Simulation summary

HSE06-D3(BJ)//r2SCAN+rVV10 run on amorphous Si3N4 with 4.3 NH2 and 4.3 NH per nm², carrying the product of N-H* + RuCp2 → N-Ru(C5H5)* + CpH, reaction Ru(C5H5)* + H2 → RuH* + CpH, 1.16 nm² supercell (remark: not checked against measurements; its edge-sharing tetrahedra may be unusually reactive; one patch of a glass that a learned potential made; the reference surface relaxed to a lower form; the slab has a lower form; the surface rearranged as it relaxed) finished: ΔE_rxn (separated reactants → separated products) = 2.83 eV
ωB97M-V/SMD//B3LYP-D4 with 12 explicit outer waters plus a DLPNO-CCSD(T) correction found without them run on reaction between neutral C₃H₄N₂ and the [Cu(H₂O)₄]⁺ cation in water that yields [Cu(C₃H₄N₂)(H₂O)₂]⁺ and releases 2 H₂O, ligand, in any protonation state: imidazole (remark: the same calculation in ωB97M-V/SMD missed its lab check; the method's mean absolute error on like measurements is 2.3 log units; a structure keeps a stray imaginary mode) finished: log10 of the complex formation constant at 25 °C = 8.2
DD-PBE0 on HSE06 geometries run on low quartz (O₂Si), Ge–F complex (Ge_Si–Fᵢ), charge 0, spin 1/2, about C1 symmetry, nucleus: Ge with 4 O at 1.72 to 1.97 Å and 1 F at 1.82 Å, part of the defect, 1.97 Å from the atom with the most spin (remark: HSE06, which gave the structure, may spread the hole too far; the isotropic part lacks core polarization) finished: isotropic hyperfine coupling A_iso of the ⁷³Ge nucleus = 12.7 MHz, ⁷³Ge dipolar hyperfine constant T (A∥ = a_iso + 2T) = 0.63 MHz
DFT-HSE06 run on beta-Ga₂O₃ in C2/m, monoclinic, N interstitial, charge +1, spin 1, about Cs symmetry, nucleus: Ga with 4 O at 1.83 to 1.86 Å, 3.08 Å from the atom with the most spin (remark: the sign means little, as η is near 1) finished: ⁶⁹Ga quadrupole coupling constant = -15.9 MHz, electric field gradient asymmetry parameter = 0.97
DFT-r2SCAN run on amorphous InGaZnO4, O atom (bonded to 1 In, 1 Ga and 1 Zn; 3.01 Å from the defect) at an O vacancy (charge 0; the missing O was bonded to 3 In and 1 Ga; nearest metals Ga at 1.4 Å, In at 1.9 Å, In at 2.2 Å, In at 2.6 Å and Ga at 3.4 Å) (remark: not checked against measurements; a learned potential made the glass; with the core hole its sign may differ) finished: initial-state contribution to the O 1s binding energy shift from the average over O atoms in the defect-free film = -0.20 eV, initial-state O 1s core-level binding energy shift relative to the same atom in the defect-free structure = 0.13 eV
r2SCAN + SOC + Boltzmann transport with a constant mean free path run on WAs2 in C2/m, r2SCAN structure, axes b < c < a (remark: the same calculation in r2SCAN missed its lab check; so anisotropic that a polycrystal's value can lie far from the mean) finished: apparent Hall density at T = 295 K based on the magnitude of the average RH = 5.94 ×10²² cm⁻³, ratio of Hall mobility to mean free path (in nm) at 295 K = 0.401 cm²/Vs
ωB97M-V/SMD//B3LYP-D4 run on aqueous Ge–Si oxidation reaction between H₂O₂ and the Ge(SiH₃)(OH)₂–SiH₃ molecular cluster model of SiGe, 1 M etchant, +3 explicit H2O, multi-step oxidation (remark: this method missed its lab check) finished: Gibbs free energy of the product complex relative to the separated reactants at 25 °C = -441.3 kJ/mol
DFT-HSE06 run on α-Al2O3 in R-3c, interstitial Co, net spin 2 μB at charge +3 and 3 μB at charge +2, in a metastable form at charge +3 (remark: a lower electronic state was found) finished: configuration-coordinate difference ΔQ between the q = +3 and q = +2 equilibrium geometries = 1.28 amu^½ Å, largest atomic displacement between the +3 and +2 charge states = 0.12 Å
LAK + Boltzmann transport with a constant mean free path run on orthorhombic Cd₂Cs₅Tl₁₁ in Amm2, orthorhombic, r2SCAN-optimized geometry with lattice parameters a < c < b (remark: not checked against measurements) finished: [ρ(B) − ρ(0)]/ρ(0) (orbital, B ⊥ J, mean of three axes, Bλ = 100 T nm) = 4.8 %, [ρ(B) − ρ(0)]/ρ(0) (orbital, B ⊥ J, mean of three axes, Bλ = 1000 T nm) = 100 %, orbital magnetoresistance with field parallel to current (average of three axes, B times mean free path = 100 T nm) = 2.6 %, orbital magnetoresistance with field parallel to current (average of three axes, B times mean free path = 1000 T nm) = 25 %
DFT-HSE06 run on a Si dangling bond (backed by two O and one Si) near the interface of SiO2 on Si0.75Ge0.25(110) strained to Si, 1.4 Å into the amorphous SiO2 from interface 1, total charge 0, reaction: Si• + H2 → Si-H + H (remark: one path at one site in one model; the released atom ends up bonded, not free; this method missed its lab check) finished: Ea (forward) = 0.86 eV, Ea,rev = 0.89 eV, reaction energy (negative = exothermic) = -0.02 eV
HSE06 on r2SCAN+rVV10 geometries run on Lu-doped layered hexagonal GaN (8.33% of cation sites, layers held flat), -3% biaxial strain relative to the wurtzite phase's (0001) plane, one Ga₄₄Lu₄N₄₈ SQS cell (remark: not checked against measurements) finished: valence-band maximum (VBM) position vs. that of the WZ film, with energies lined up at the anions = 0.11 eV, E_CBM − E_CBM(wurtzite film), aligned at the anions = -0.68 eV
RPBE run on platinum cluster containing 6 atoms, supported on ruthenium(0001), no reaction with the surface (remark: the same calculation in r2SCAN+rVV10 missed its lab check; a larger cell may hold a lower, longer shape) finished: energy of the heaped or upright form less the flat-lying form = 1.32 eV
PBE0-D3(BJ)//ωB97X-D3(BJ) run on gaseous IrOCl, name: chlorooxoiridium (remark: not checked against measurements) finished: vertical ionisation energy (VIE) = 10.05 eV, adiabatic IE = 9.97 eV, EA (vertical) = 2.43 eV
r2SCAN+rVV10 run on m-HfO₂ (110) slab in vacuum (P21/c, 8 cation layers), surface loading of 2 H₂O for every 38 Å² of each face (remark: not checked against measurements) finished: relative change in interlayer spacing from the bulk value for cation layers 1 and 2 (layer 1 at the surface, mean of the two faces) = -6.2 %, relative change in interlayer spacing from the bulk value for cation layers 2 and 3 (layer 1 at the surface, mean of the two faces) = 2.4 %, relative change in interlayer spacing from the bulk value for cation layers 3 and 4 (layer 1 at the surface, mean of the two faces) = -1.6 %, relative change in interlayer spacing from the bulk value for cation layers 4 and 5 (layer 1 at the surface, mean of the two faces) = 0.9 %
ωB97M-V//r2SCAN+rVV10 run on H-terminated Si(001)-(2×1) under +3.0% in-plane strain, reaction SiCl2(g) + H* → SiHCl2* (insertion in a surface bond) at a surface Si atom, 2.51 nm² surface cell (remark: not checked against measurements) finished: forward reaction barrier from the adsorbed state = 0.89 eV, ETS relative to separated reactants = 0.25 eV, Ea,rev = 2.10 eV, overall energy barrier (largest rise from any state to a later one) = 0.89 eV
r2SCAN ΔSCF on r2SCAN+rVV10 geometries run on bare Rh(111), O atom (in O3Ru; bonded to Ru, and to Rh of the surface; one of 2 alike) of reacted RuO4 (split into O3Ru (on Rh) and O (on Rh)), coverage 1.01 per nm² (remark: not checked against measurements; other products may be lower) finished: chemical shift of the oxygen 1s binding energy relative to oxygen bonded to ruthenium in RuO₄ vapour, corrected by adding the work function of the adsorbate-free surface = -4.59 eV, initial-state contribution to the O 1s core-level shift relative to O bonded to Ru in gas-phase RuO₄, with the work function of the adsorbate-free surface added = -1.12 eV, final-state effect on the O 1s core-electron binding energy shift from O bonded to Ru in gaseous RuO₄, with energy scales aligned by adding the adsorbate-free surface's work function = -3.47 eV
PBEsol on r2SCAN+rVV10 geometries run on free-standing brookite TiO₂(001) slab with 6 cation layers, H₂O adsorbed on both surfaces at 5 per 50 Å² each, indexed to lattice parameters 9.2, 5.4 and 5.1 Å (remark: not checked against measurements; these methods wrongly put other TiO2 phases below rutile) finished: energy above the bulk rutile polymorph (P42/mnm) plus free H₂O at 0 K = -177.3 meV per cation, ΔE_bulk of the parent crystal vs. rutile (P42/mnm) = -41.9 meV per cation
r2SCAN+rVV10 run on bare Al(100) following hydrogen adsorption, 18.9 × 10¹⁴ cm⁻² H added, 1.27 nm² surface cell finished: mean Bader charge before modification of surface Al bonded to 3 H of the added atoms = 0.00 e, post-modification mean Bader charge of surface Al bound to 3 added H = 1.42 e, dbb(Al–Al), mean over intact back bonds, before modification, surface Al bonded to 3 added H = 2.839 Å, final mean length of surviving Al–Al back bonds at surface Al coordinated by 3 added H = 2.831 Å
ωB97M-V//r2SCAN+rVV10 run on amorphous WO3 with 4.1 OH per nm² (a model of tungsten's native oxide), MoOF4 adsorbed, 1.46 nm² cell (remark: not checked against measurements; one patch of a glass that a learned potential made) finished: molecular ΔE_ads (negative for binding) = -1.04 eV
harmonic transition-state theory on rev-vdW-DF2 run on CH₃C(O)CHC(CH₂)O(ads) → CH₃CCHC(CH₂)O(ads) + O(ads) on CoSi(100) with mixed Co/Si termination (remark: this method missed its lab check on barriers) finished: log10 kf(200 °C) in s⁻¹ = -0.7, log10 kf(300 °C) in s⁻¹ = 1.7, log10 kf(400 °C) in s⁻¹ = 3.4, log₁₀(k_−1/s⁻¹), reverse step, per site with θ = 1 for each reacting adsorbate, T = 300 °C = 2.0
r2SCAN+rVV10 run on Mo(110), with half a layer of O in threefold hollows (2×1), after adsorbing 3.6 F per nm², removal of one surface atom as Mo(g), 1.12 nm² cell (remark: not checked against measurements; an upper bound) finished: lowest-energy removal cost among the sites examined, any ligands taken off the surface = 7.72 eV
DFT-r2SCAN run on Mg-doped GaN (P63mc, 2.78% of Ga sites substituted, 1.2×10²¹ cm⁻³), periodic charge-neutral doping, pristine r2SCAN lattice constants, SOC not included (remark: not checked against measurements) finished: rigid-band EV − EF of the undoped host at the same hole density = 0.160 eV, rigid-band density of states at the Fermi level of the undoped host at the same hole concentration = 1.2e+22 per eV per cm³
r2SCAN+rVV10 run on Zr-doped o-HfO₂ (Pca2₁) at 75% of the cation sites, with the dopants layered in successive adjacent cation planes perpendicular to a, no applied stress, Zr₂₄Hf₈O₆₄ supercell, polarization reversed uniformly by way of the tetragonal phase finished: VTS per cation = 33.76 Å^3, theoretical E_gap (at the transition state) = 4.7 eV
ωB97M-V/SMD//B3LYP-D4 run on the second transition state in the aqueous cleavage of the Si-Ge bond of Si(GeH3)(OH)2-GeH3 (a cluster model of SiGe) by OH⁻, 3 further explicit waters, etchant at 1 mol/L, associative path; at this point: Si-Ge breaks finished: WBI(Si–Ge_leaving) = 0.41, charge of the central Si in Knizia's intrinsic atomic orbital scheme = 1.43 e, IAO atomic charge on the departing Ge atom = -0.23 e
ωB97M-V//ωB97X-D3(BJ) run on gas-phase fragmentation of the MoI⁻ anion to Mo⁻ and atomic I (remark: not checked against measurements; includes a large, rough spin-orbit shift) finished: 0 K dissociation energy = 3.34 eV
PBE0-D3(BJ) run on the gas-phase reaction SiH3(NsBu2) + HF → SiH3F + HNsBu2 finished: absolute wavenumber of the transition state's imaginary normal mode = 410 cm⁻¹, breaking F-H bond length in the transition state = 1.284 Å, breaking Si-N bond length in the transition state = 1.840 Å, dTS(N-H), forming bond = 1.153 Å, dTS(Si-F), forming bond = 2.322 Å
DFT-PBEsol run on Li2Ta3N5 in C2/m, r2SCAN structure, axes b < c < a finished: average Fermi velocity = 6.19 ×10⁵ m/s
DFT-r2SCAN run on non-crystalline Ga-Zn oxide of metal composition Ga:Zn = 1:5, Zn atom (neighbours O at 1.92, 1.92 and 2.01 Å; nearest metal Zn at 2.53 Å; 2.18 Å from the defect) at an O vacancy (charge +1; the missing O was bonded to 5 Zn; nearest metals Zn at 2.2 Å, Zn at 2.2 Å, Zn at 2.3 Å, Zn at 2.4 Å and Zn at 2.7 Å) (remark: not checked against measurements; a learned potential made the glass; it may ionize in a larger cell; the isotropic part lacks core polarization; this form is never the stable one in HSE06) finished: a_iso(⁶⁷Zn) = 144 MHz, smallest-magnitude principal value of the ⁶⁷Zn hyperfine tensor = 134 MHz, intermediate-magnitude ⁶⁷Zn A-tensor principal component = 137 MHz, largest-magnitude principal value of the ⁶⁷Zn hyperfine tensor = 162 MHz
DD-PBE0 run on interstitial H in a non-crystalline In-Ga-Zn mixed oxide (In:Ga:Zn = 5:1:3 by moles of metal), N = 168 atoms, sample 6, EF − E_CBM = 0, with respect to ½H₂ (remark: a learned potential made the glass; not checked against measurements) finished: E_form (q = +1, most stable site) = -1.08 eV, most-stable-site formation energy (charge -1, only hydridic H counted at -1) = 0.72 eV, energy of formation at the most favourable site as a hydroxyl group with two neighbouring trapped electrons (charge -1) = 0.01 eV
PBE0-D3(BJ)//ωB97X-D3(BJ) run on electron-impact ion-pair formation from gas-phase CuClBr giving CuCl⁺ and Br⁻ (remark: not checked against measurements) finished: thermochemical reaction threshold ΔE(0 K) = 9.01 eV
r2SCAN on r2SCAN+rVV10 geometries run on 2H-MoSe2 (P63/mmc) with As on 6.25% of the Se sites (2.0×10²¹ cm⁻³), bulk layered crystal, periodic array of neutral dopants, at the undoped r2SCAN+rVV10 lattice, no spin-orbit coupling (remark: not checked against measurements) finished: Fermi-surface band velocity as a fraction of the undoped band's, corrected for folding by the dopant superlattice = 0.91, spectral weight of the unfolded band at the Fermi surface = 81 %, contribution of arsenic orbitals to the band on the Fermi surface (FS) = 3.6 %, wavefunction weight of the undoped band on the replaced atom at kF = 1.6 %
rev-vdW-DF2 run on gaseous Al3(NMe2)3H6, from the crystal with space group P21/c, 4 formula units per primitive cell finished: permanent electric dipole moment (μ) = 3.64 D, lowest harmonic frequency = 74 cm⁻¹, average length of the Al–N bonds = 1.967 Å